Simulation summary

When TaNb2As in I-4, #82 is calculated with DFT-r2SCAN, the shortest Nb–As distance is 2.61 Å and the shortest Ta–As distance is 2.62 Å. We ran DFT-r2SCAN on Y9Al3O2 in P-3m1 and found that its shortest Y–O distance is 2.35 Å and its shortest Y–Al distance is 3.37 Å. When La3Y2NpN6 in C2/m, #12 is calculated with DFT-r2SCAN, the shortest Np–N distance is 2.41 Å, the shortest Y–N distance is 2.49 Å and the shortest La–N distance is 2.61 Å. When Zr3Co2NiAl3 in P-62m is calculated with DFT-r2SCAN, the shortest Ni–Al distance is 2.42 Å, the shortest Co–Al distance is 2.66 Å and the shortest Zr–Co distance is 2.70 Å. When C14H18O2 in P-1, #2 is calculated with r2SCAN+rVV10, the shortest C–H distance is 1.08 Å, the shortest C–O distance is 1.22 Å and the distance between nearest carbon atoms is 1.33 Å. We ran DFT-r2SCAN on Y2CoSn2 in C2/m and found that its shortest Co–Sn distance is 2.57 Å and its shortest Y–Co distance is 3.05 Å. When MnRuIrAl in F-43m, #216 is calculated with DFT-r2SCAN, the shortest Mn–Ir distance is 2.59 Å, the shortest Mn–Ru distance is 2.59 Å and the shortest Ru–Al distance is 2.59 Å. When CsTl2PuI6 in P1 is calculated with r2SCAN+rVV10, the shortest Pu–I distance is 3.09 Å, the shortest Tl–I distance is 3.39 Å and the shortest Cs–I distance is 3.72 Å.